Simulation summary

Within r2SCAN meta-GGA, rhombohedral Y17Zr20N40 (R-3m) is found to have a mean specific surface energy of the Wulff polyhedron of 1.05 J/m2, a fraction of the Wulff shape covered by the predominant {hkl} family of 58 %, a flatness of the Wulff polyhedron of 2.25, an elongation of the equilibrium morphology of 1, a Wadell sphericity of the Wulff polyhedron of 0.76 and a formation energy ΔE_f for a 5 nm crystallite of -1.754 eV per atom.
orthorhombic ordered Cd0.75Zn0.25O (Pmn21) was studied in r2SCAN meta-GGA, where its formation enthalpy equals -1.29 eV per atom.
Within r²SCAN+rVV10, BaMg3CdTe5 (P213) is found to have a formation enthalpy of -1.09 eV per atom.
orthorhombic Os2B3 (Imm2) was studied in r2SCAN meta-GGA, where its net spin moment equals 0.00 μ_B/atom.
Within r²SCAN+rVV10, Pb3Se2S (Cmcm) is found to have an atomic volume of 27.5 Å³ per atom.
Within RPBE, hexagonal Ni18SiSb17 (P-62m) (slab: large) is found to have a RPBE-calculated hydrogen adsorption energy ΔE_H* of -0.16 eV, a RPBE-calculated sulfur adsorption energy ΔE_S* of -0.78 eV and a DFT-RPBE ΔΔE_ads(H − S) of 0.62 eV.
Within r²SCAN+rVV10, a (111)-oriented surface of cubic Ac2O3 (Ia-3) is found to have a specific surface energy of 0.84 J/m2.
tetragonal Ni3Pt2Be4 (I4/mmm) was studied in r2SCAN meta-GGA, where its computed band gap equals 0.00 eV.
Within r2SCAN meta-GGA, monoclinic Zn2Be5O7 (C2) is found to have an atomic volume of 8.0 Å³ per atom.
Within G0W0 from r²SCAN, monoclinic Mg5Zn7O12 (Pm) is found to have a computed G₀W₀ gap of 4.42 eV.
triclinic K3Mo2O9H3 (P-1) was studied in a learned potential, on a structure that the potential relaxed and DFT didn't, where its volume of the MLFF-optimized structure without DFT optimization equals 14.81 Å³ per atom, its MLFF formation energy E_form of the MLFF-optimised structure without DFT re-optimisation equals -1.884 eV per atom and its machine-learned force field energy above the hull of competing phases (MLFF-optimised geometry, not optimised by DFT) equals 35 meV/atom.
Within r2SCAN meta-GGA, monoclinic Y2ScInN4 (P2/c) is found to have a computed band gap of 1.49 eV.